First-principles data

compound	case	method	remark	result
amorphous ternary oxide containing indium and zinc in a mole ratio of 1 to 2	Zn atom (bonded to 4 O; 3.93 Å from the defect) at interstitial H (charge -1; as H on metal; nearest metals Zn at 1.7 Å, In at 2.0 Å, Zn at 2.7 Å, In at 2.8 Å and Zn at 2.9 Å)	LAK on r2SCAN geometries	such values missed their lab check; a learned potential made the glass; usually not the lowest form at this charge; includes a lasting rearrangement of the glass	C_Q (e²qQ/h) of ⁶⁷Zn 19.8 MHz
amorphous Ga-Zn oxide (Ga:Zn = 1:5)	Zn atom (with a share of the trapped electrons; neighbours O at 1.95, 2.01 and 2.09 Å; nearest metal Ga at 2.54 Å; 1.67 Å from the defect) at an O vacancy with one H 2.1 Å away (charge -1; as H on metal; the missing O was bonded to 1 Ga and 2 Zn; the metals nearest to the vacant site are Ga at 1.4 Å, Zn at 1.7 Å, Zn at 1.7 Å, Zn at 2.9 Å and Ga at 3.2 Å)	HSE06 on r2SCAN geometries	such values missed their lab check; a learned potential made the glass; metals trap two of the electrons, and in HSE06 such forms are almost never as stable as charge +1	C_Q (e²qQ/h) of ⁶⁷Zn -16.4 MHz; quadrupolar asymmetry parameter η_Q 0.81
amorphous In-Ga-Zn oxide (In:Ga:Zn = 2:1:3)	Zn atom (bonded to 3 O and 1 H; to 4 O without the defect; 1.80 Å from the defect) at an O vacancy holding one H (charge -1; as H on metal; the missing O was bonded to 2 In and 2 Zn; nearest metals Zn at 1.8 Å, Zn at 1.9 Å, In at 2.4 Å, In at 3.1 Å and Zn at 3.5 Å)	HSE06 on r2SCAN geometries	such values missed their lab check; a learned potential made the glass; the structure isn't a minimum in HSE06; it may ionize in a larger cell; metals trap two of the electrons, and in HSE06 such forms are almost never as stable as charge +1	C_Q (e²qQ/h) of ⁶⁷Zn 21.4 MHz
amorphous ternary oxide containing gallium and zinc in a mole ratio of 1 to 2	Zn atom (bonded to 4 O; 3.80 Å from the defect) at an O vacancy (charge 0; the missing O was bonded to 1 Ga and 2 Zn; nearest metals Zn at 1.3 Å, Ga at 1.6 Å, Zn at 1.7 Å, Zn at 3.4 Å and Ga at 3.5 Å)	DFT-r2SCAN	such values missed their lab check; a learned potential made the glass	C_Q (e²qQ/h) of ⁶⁷Zn 23.7 MHz; quadrupolar asymmetry parameter η_Q 0.54
amorphous ternary oxide containing indium and zinc in a mole ratio of 1 to 5	Zn atom (bonded to 4 O at 1.92 to 1.98 Å), pristine, quenched model 6	LAK on r2SCAN geometries	such values missed their lab check; a learned potential made the glass	C_Q (e²qQ/h) of ⁶⁷Zn -8.4 MHz
amorphous ternary oxide containing indium and zinc in a mole ratio of 1 to 3	Zn atom (bonded to 4 O at 1.93 to 2.02 Å), pristine, quenched model 7	LAK on r2SCAN geometries	such values missed their lab check; a learned potential made the glass	C_Q (e²qQ/h) of ⁶⁷Zn 18.0 MHz
amorphous ternary oxide containing gallium and zinc in a mole ratio of 1 to 1	Zn atom (bonded to 4 O; 3.85 Å from the defect) at an O vacancy holding two H (charge +2; as one H on metal and a hydroxyl; the missing O was bonded to 2 Ga and 1 Zn; nearest metals Ga at 1.8 Å, Zn at 2.2 Å, Ga at 2.9 Å, Zn at 3.1 Å and Ga at 3.2 Å)	DFT-r2SCAN	such values missed their lab check; a learned potential made the glass	C_Q (e²qQ/h) of ⁶⁷Zn -27.3 MHz; quadrupolar asymmetry parameter η_Q 0.64